First-principles data

amorphous InGaZnO4 generated with a cooling rate of 3 K/ps, O atom (neighbours Zn at 1.98 Å (which has 4 O), In at 2.03 Å (4 O), In at 2.13 Å (6 O); 2.42 Å from the defect) at an O vacancy (charge +2; the missing O was bonded to 1 In, 1 Ga and 2 Zn; nearest metals Zn at 2.1 Å, Zn at 2.3 Å, In at 2.5 Å, Zn at 3.0 Å and Ga at 3.1 Å), 1 eV broadening, energy scale calibrated to ZnO's measured peak by LAK with a full core hole on r²SCAN geometries (remark: such values missed their lab check; a learned potential made the glass; includes a lasting rearrangement of the glass) → X-ray absorption onset E_onset at the O K edge (0.25 Mb criterion) 530.78 eV, center of mass of the O K-edge XAS spectrum between 528 and 548 eV 537.98 eV, location of the 1st of 2 maxima in the O K-edge absorption cross-section 533.0 eV, O K-edge absorption peak energy (2nd of 2 peaks) 540.4 eV